Calculated properties

When the (-111) face of Bi16 Hf1 O40 S7 in P1 is calculated with r2SCAN meta-GGA, the surface energy is 0.41 J/m².
We ran HSEsol on lead magnesium cadmium telluride (PbMg7Cd24Te32) in Fmm2 and found that its formation energy is -0.63 eV per atom.
We ran r2SCAN+rVV10 on Al2TeS2 in I41md and found that its volume is 25.2 Å³ per atom.
We ran RPBE on the (010) face of scandium titanium nitride (ScTi4N5) in Immm and found that its adsorption energy of whole H2O in RPBE is -0.32 eV.
We ran r2SCAN+rVV10 on HfHg7As16 in P1 and found that its bulk modulus is 34 GPa.
We ran r2SCAN meta-GGA on the (010) surface of Y3Pd in Pnma and found that its surface energy is 1.10 J/m².
When Cu5 O10 P2 in P-1 is calculated with r2SCAN+U+rVV10, the largest atomic moment is 0.70 μB, the magnetisation is 0.00 T and the lead of parallel spins over the best other order is -14.7 meV per magnetic atom.
When the (-211) face of B8 F32 Ga7 Ti1 in P1 is calculated with r2SCAN meta-GGA (remark: perhaps lowered by a distortion), the surface energy is 0.12 J/m².
When tantalum niobium carbide (TaNb4C4) in I4/m is calculated with r2SCAN, from the Fermi surface, the mean plasma frequency is 4.00 eV.
We ran r2SCAN meta-GGA on scandium cobalt iridium boride (Sc2CoIr5B2) in P4/mbm and found that its formation energy is -0.75 eV per atom.
We ran r2SCANh on As31 Be16 P1 Si16 in C2 and found that its volume is 18.8 Å³ per atom.
We ran r2SCAN meta-GGA on CuAlSnSe4 in I-4 and found that its formation energy is -0.61 eV per atom.
We ran r2SCANh on Ag16ZnBe7Ge8S32 in I-4 and found that its density is 4.50 g/cm³ and its energy above competing phases is 1 meV/atom.
We ran r2SCAN meta-GGA on palladium silver selenide (PdAg2Se) in Cmcm and found that its density is 8.99 g/cm³, its energy above competing phases is 37 meV/atom, its cohesive energy is 3.25 eV/atom and its states at Fermi level is 0.12 per eV per atom.
When TaMn3Ni12 intermetallic in P4/mmm is calculated with r2SCAN meta-GGA (remark: the magnetic order is undecided), the magnetic moment is 1.02 μB per atom.
We ran HSE06 hybrid DFT on Ge1 Sn3 Te4 in R3m and found that its theoretical least direct gap is 0.33 eV and its theoretical band gap with spin-orbit coupling is 0.18 eV.
We ran r2SCAN meta-GGA on Hf6PtSn2 intermetallic in P-62m and found that its density is 13.04 g/cm³, its energy above competing phases is -24 meV/atom, its cohesive energy is 6.16 eV/atom and its states at Fermi level is 0.59 per eV per atom.
We ran r2SCAN meta-GGA on an interstitial B atom (B(i)) in cubic Ti2C and found that its binding energy of one added B atom is 0.86 eV, its volume that one added B atom takes up is 5.3 Å³ and its change of the cell's net moment with one B atom added is 0.00 μB.
When corundum-type Mg4Ta2O9 in P-3c1 is calculated with QSGW, the least direct gap by QSGW is 8.22 eV.
We ran r2SCAN+rVV10 on indium selenide (In2Se5) in C2/m and found that its volume is 27.2 Å³ per atom.
We ran r2SCAN+rVV10 on Ag2 S3 Si1 Te1 Zn1 in P1 and found that its density is 4.96 g/cm³, its energy above competing phases is 78 meV/atom and its cohesive energy is 3.55 eV/atom.
When NiTe2 (P-3m1) is measured, the formation enthalpy is -21 kcal/mol (298 K). When 1T-NiTe2 in P-3m1 is calculated with r2SCAN+D4, the formation energy is -0.24 eV per atom.
We ran r2SCAN+rVV10 on Cd(C6H4N5)2·2H2O in P21/c and found that its magnetic moment is 0.00 μB per atom.
We ran RPBE on the (001) surface of GdIrCu in Imma and found that its adsorption energy of H by RPBE is -0.65 eV, its adsorption energy of CO by RPBE is -2.553 eV and its adsorption energy of H less that of CO by RPBE is 1.91 eV.